Computed values

Compound, Space group, Case, Theory, Remark, Result
At2Br, No. 5, "two-dimensional crystal, thickness of 4 layers", HSE06+D3(BJ), -, electron effective mass 0.54 m_e
Zr5Te6, P-3m1, "Y substituting for Zr (site 1 of 4), 1 in 15", GGA-PBEsol, -, density of states within about 0.4 eV of the Fermi level 0.612 states/eV per atom
BC2Mo2Sc2, No. 1, -, r2SCAN+D3(BJ), -, computed band gap 0.00 eV
VFe3Mn2Ge2N2, Fmm2, -, GGA-PBEsol, doubtful, density of states within about 0.4 eV of the Fermi level 0.855 states/eV per atom; spin polarisation near the Fermi level -10.77 %; largest spin moment on one atom 1.695 μB; energy of mixing from Fe2MnGeN and V2MnGeN in the I4/mcm structure -2.807 meV/atom
Ag2AuMg3, No. 123, -, PET-OMAD-S (machine-learned potential), -, volume 17.5 Å³/atom
IrNbSr, No. 129, "(100) slab, slab thickness = 4.5 Å", GGA-PBEsol, -, surface energy 1.32 J/m2
ordered Cd0.25Zn0.75S0.75Se0.25, No. 8, -, LDA, doubtful: it includes the strain energy of another functional's geometry, formation energy -0.76 eV/atom
GaIrZn, No. 189, "(10-10) slab, slab thickness = 8.2 Å", GGA-PBEsol, -, work function 4.70 eV